DFT results

ZrCuGe (space group P4/nmm)
functional: PET-OMat-S (machine-learned potential)
shear modulus (VRH average): 77.22 GPa
E<sub>VRH</sub>: 193.3 GPa
elastic stiffness coefficient c<sub>11</sub>: 214.9 GPa
elastic stiffness coefficient c<sub>12</sub>: 86.68 GPa
elastic stiffness coefficient c<sub>13</sub>: 86.14 GPa
elastic stiffness coefficient c<sub>33</sub>: 220.6 GPa

(100) LiFeO<sub>3</sub> surface (space group Pnna, No. 52), 7.1 Å film
functional: hybrid DFT (HSE06)
remark: not the ground state; doubtful: it includes the strain energy of another functional's geometry
surface energy γ: 1.00 J m⁻²

FeRhNi<sub>6</sub> (space group P-6m2, No. 187), neutral Rh-on-Ni antisite (Rh<sub>Ni</sub>) (site 2 of 2), 24-atom cell, from the pure elements
functional: DFT (r2SCAN)
energy of formation: 0.10 eV

Pd<sub>3</sub>S (space group Cmcm, No. 63), Sb-on-Pd substitution (Sb<sub>Pd</sub>) (10-fold site), 8.33% Sb
functional: r²SCAN+SOC
N(E) within ~0.4 eV of E<sub>F</sub>: 0.521 states/eV per atom

(100) FePtNi<sub>2</sub> surface (space group I-4m2, No. 119), 3.6 Å film
functional: DFT (PBEsol)
work function Φ: 5.04 eV

ZrVSe<sub>4</sub> (space group P2/m, No. 10), atomically thin sheet, 1 layer
functional: rVV10+SOC
work function Φ: 5.56 eV

(11-20) Hf<sub>2</sub>WTiC<sub>4</sub> surface (space group R3m, No. 160), 4.7 Å film
functional: DFT (PBEsol)
work function Φ: 3.92 eV

Ba<sub>3</sub>Ti<sub>2</sub>PbO<sub>9</sub> (space group Amm2, No. 38), neutral Pb-on-Ba antisite (Pb<sub>Ba</sub>) (site 1 of 2), 30-atom cell
functional: DFT (PBEsol)
average outward displacement of the defect's nearest neighbors: 0.008 Å
maximum host-atom displacement: 0.299 Å

ZrS<sub>2</sub>I<sub>2</sub> (space group C2/m, No. 12), atomically thin sheet, 4 layers
functional: rVV10
valence band maximum below the vacuum level: 6.06 eV

Cu<sub>2</sub>HfSeS<sub>2</sub> (space group P2<sub>1</sub>/m, No. 11)
functional: hybrid DFT (HSE06)
median of the energy distribution of optical transitions: 5.024 eV

(110) WIr<sub>5</sub>Al<sub>4</sub> surface (space group P4/mmm, No. 123), 6.2 Å film
functional: r²SCAN+D3(BJ)-ATM
surface energy γ: 2.77 J m⁻²

YAgW2O8 (space group C2/m)
functional: hybrid DFT (HSE06)
a-axis length: 9.929 Å
unit-cell parameter b: 10.73 Å
cell length c: 7.247 Å

CsKIn<sub>2</sub>I<sub>4</sub> (space group P2/m, No. 10), neutral vacancy on the In sublattice (V<sub>In</sub>) (site 1 of 2), 32-atom cell
functional: DD-RSH-CAM
remark: doubtful: the run may have ended in a false, metastable or unconverged electronic or spin state
calculated energy of the lowest unoccupied state relative to the highest occupied state: 0.000 eV

Mn2Au4Pd3 (space group C2/m)
functional: hybrid DFT (HSE06)
remark: not the ground state
calculated energy gap: 0.00 eV

Ag14GaSn (space group Amm2)
functional: rVV10
N(E) within ~0.4 eV of E<sub>F</sub>: 0.285 states/eV per atom

Sr<sub>2</sub>Ag<sub>2</sub>PBi (space group P3m1, No. 156)
functional: hybrid DFT (HSE06)
remark: doubtful: it includes the strain energy of another functional's geometry
formation energy from the elements: -0.70 eV per atom

TaNb<sub>2</sub>C<sub>3</sub> (space group C2/m, No. 12), neutral vacancy on the Nb sublattice (V<sub>Nb</sub>) (site 1 of 3), 36-atom cell
functional: DFT (r2SCAN)
N(E) within ~0.4 eV of E<sub>F</sub>: 0.294 states/eV per atom

(11-20) BaRhAg<sub>2</sub>In<sub>4</sub> surface (space group R-3m, No. 166), 6.9 Å film
functional: DFT (r2SCAN)
work function Φ: 3.82 eV

MoW3Rh8 (space group Cm)
functional: DFT (r2SCAN)
average distance d<sub>avg</sub> from Mo to the 12 nearest atoms: 2.720 Å
average distance d<sub>avg</sub> from W to the 12 nearest atoms: 2.719 Å

Nb14FePt (space group P4/mmm), neutral Nb vacancy (site 3 of 5), 32-atom cell, from the pure elements
functional: DFT (r2SCAN)
energy of formation: 1.79 eV

V<sub>6</sub>IrAu (space group Pm-3, No. 200)
functional: DFT (PBEsol)
Poisson's ratio (Hill): 0.301
v<sub>L</sub> (polycrystal): 5.952 km/s
v<sub>t</sub> (polycrystal): 3.176 km/s
Debye temperature (elastic): 443.2 K

NbVW<sub>2</sub> (space group F-43m, No. 216), neutral vacancy on the vanadium sublattice (v<sub>V</sub>), 32-atom cell
functional: BLYP
N(E) within ~0.4 eV of E<sub>F</sub>: 0.810 states/eV per atom

(110) IrNiGe<sub>2</sub> surface (space group Pmc2<sub>1</sub>, No. 26), 9.1 Å film
functional: optB86b-vdW
remark: doubtful: it includes the strain energy of another functional's geometry
surface energy γ: 1.65 J m⁻²

ZrHf2Se3S3 (space group Cm)
functional: r²SCAN+D3(BJ)
remark: doubtful
electron effective mass: 0.58 m0

(10-10) Ga<sub>2</sub>AlAs<sub>3</sub> surface (space group P31m, No. 157), 6.0 Å film
functional: DFT-LDA
EA: 4.72 eV

CaLaPd<sub>5</sub>P<sub>2</sub> (space group P4/mmm, No. 123), Hf-on-Ca substitution (Hf<sub>Ca</sub>), 1 in 4
functional: DFT (r2SCAN)
a-axis length: 4.191 Å
cell length c: 8.829 Å
mean dopant-site bond length (CN = 12): 2.854 Å
relative change in volume per atom: -0.554 %

Ga2Te5 (space group I4/m), Sc substituting for Te (3-fold site), 1 in 20
functional: DFT (PBEsol)
remark: doubtful: the moment doesn't fit the electron count, so bands are partly filled on this k-mesh
total spin moment per cell: 0.857 Bohr magnetons
largest atomic spin magnetic moment: 0.174 Bohr magnetons

Sr3MgIn (space group C2/c), Si substituting for In, 1 in 6
functional: hybrid DFT (HSE06)
substitutional energy: 0.54 eV

Ga<sub>2</sub>GeTe (space group I-42d, No. 122)
functional: PET-MAD-S 1.6 (machine-learned potential)
cell volume per atom: 26.4 Å3/atom

Mg<sub>6</sub>Se<sub>4</sub>TeS (space group Cm, No. 8)
functional: PBEsol+D3(BJ)
cell volume per atom: 26.3 Å3/atom

TiZn<sub>3</sub> (space group P6<sub>3</sub>/mmc, No. 194)
functional: DFT-LDA
N(E) within ~0.2 eV of E<sub>F</sub>: 0.515 states/eV per atom

Sc<sub>2</sub>Fe<sub>3</sub>Ir (space group R-3m, No. 166), Ni-on-Fe substitution (Ni<sub>Fe</sub>), 1 in 12
functional: optB88-vdW
N(E) within ~0.4 eV of E<sub>F</sub>: 0.926 states/eV per atom
spin polarization P close to the Fermi level: -15.98 %
total spin moment per cell: 17.53 Bohr magnetons
largest atomic spin magnetic moment: 1.803 Bohr magnetons